With DD-RSH-CAM, we obtain for Na incorporated on the In sublattice (Na<sub>In</sub>) in monoclinic InAl<sub>7</sub>N<sub>8</sub> (Cm) (chemically ordered alloy) (remark: this charge state isn't settled) a distance from the Na atom to its nearest neighbour, N (charge +4) of 2.30 Å, a displacement of the Na atom from the lattice site (charge +4) of 1.35 Å, a distance from the Na atom to its nearest neighbour, N (charge +2) of 2.08 Å, a displacement of the Na atom from the lattice site (charge +2) of 0.32 Å, a distance from the Na atom to its nearest neighbour, N (charge -1) of 2.14 Å and a displacement of the Na atom from the lattice site (charge -1) of 0.03 Å. Calculations on Na at an interstitial site (Na<sub>i</sub>) in monoclinic GaAl<sub>7</sub>N<sub>8</sub> (Cm) (chemically ordered alloy) with r2SCAN yield a distance from the Na atom to its nearest neighbour, N (charge +1) of 2.10 Å. With DD-RSH-CAM, we obtain for Na at an interstitial site (Na<sub>i</sub>) in h-boron nitride a distance from the Na atom to its nearest neighbour, N (charge +1) of 2.36 Å and a distance from the Na atom to its nearest neighbour, N (charge 0) of 2.26 Å. Calculations on Na at an interstitial site (Na<sub>i</sub>) in orthorhombic silicon carbodiimide nitride (Aea2) with DD-RSH-CAM (remark: this charge state isn't settled) yield a distance from the Na atom to its nearest neighbour, N (charge -1) of 2.30 Å. With HSE06, we obtain for interstitial Na in ScAl7N8 (Cm) (an ordered alloy) a distance from the Na atom to its nearest neighbour, N (charge +1) of 2.12 Å and a distance from the Na atom to its nearest neighbour, N (charge 0) of 2.14 Å. Calculations on Na at an interstitial site (Na<sub>i</sub>) in hexagonal indium nitride with r2SCAN yield a distance from the Na atom to its nearest neighbour, N (charge +1) of 2.28 Å. Calculations on Na incorporated on the B sublattice (Na<sub>B</sub>) in monoclinic Al<sub>7</sub>BN<sub>8</sub> (Cm) (chemically ordered alloy) with r2SCAN yield a distance from the Na atom to its nearest neighbour, N (charge -1) of 2.21 Å, a displacement of the Na atom from the lattice site (charge -1) of 0.14 Å, a distance from the Na atom to its nearest neighbour, N (charge -2) of 2.23 Å and a displacement of the Na atom from the lattice site (charge -2) of 0.16 Å. With DD-RSH-CAM, we obtain for interstitial Na in α-Si3N4 (P31c) a distance from the Na atom to its nearest neighbour, N (charge +1) of 2.36 Å. With HSE06, we obtain for Na on Y's site in YAl3N4 (Cm) (an ordered alloy) (remark: this charge state isn't settled) a distance from the Na atom to its nearest neighbour, N (charge +3) of 2.14 Å, a displacement of the Na atom from the lattice site (charge +3) of 0.46 Å, a distance from the Na atom to its nearest neighbour, N (charge +2) of 2.08 Å, a displacement of the Na atom from the lattice site (charge +2) of 0.53 Å, a distance from the Na atom to its nearest neighbour, N (charge +1) of 2.09 Å and a displacement of the Na atom from the lattice site (charge +1) of 0.52 Å.